Calculated properties

[PET-OMat-S (machine-learned potential)] Ag1 Au2 In1 Sn1 in P3m1, no. 156, biaxial ε∥ = +1.2%, (101̄0) plane: energy relative to the unstrained cell = 0.080 meV/atom, mean in-plane stress, positive in tension = 0.042 GPa
[Buckingham (force field)] rutile titanium(IV) oxide, biaxial ε∥ = -0.75%, (001) plane: energy relative to the unstrained cell = 1.640 meV/atom, mean in-plane stress, positive in tension = -3.498 GPa
[PET-OMAD-S (machine-learned potential)] Ba1 Nb1 O6 Sc1 Sr1 in P4/nmm, no. 129, uniaxial [110] strain of -3.6%: energy relative to the unstrained cell = 17.53 meV/atom, uniaxial stress, positive in tension = -12.15 GPa
[PBE+D3(BJ)] sylvite (muriate of potash), biaxial ε∥ = -3.6%, (001) plane: energy relative to the unstrained cell = 14.90 meV/atom, mean in-plane stress, positive in tension = -2.376 GPa
[HSE06] VFeP2S6 in C2, -1% biaxial strain in the (001) plane (remark: doubtful: it includes the strain energy of another functional's geometry): energy relative to the unstrained cell = 2.059 meV/atom
[PET-MAD-S 1.6 (machine-learned potential)] Hf1 Pt1 Si1 in Pnma, no. 62, biaxial ε∥ = +3.6%, (001) plane: energy relative to the unstrained cell = 35.97 meV/atom, mean in-plane stress, positive in tension = 9.502 GPa
[PBE+D3(BJ)] Sc2 Se2 Te1 in R3m, no. 160, biaxial ε∥ = -0.5%, (0001) plane: energy relative to the unstrained cell = 0.475 meV/atom, mean in-plane stress, positive in tension = -0.554 GPa
[PBEsol] NiAs-type MoN in P63/mmc, +1.6% biaxial strain in the (11-20) plane, other dimensions held (remark: doubtful): energy relative to the unstrained cell = 14.13 meV/atom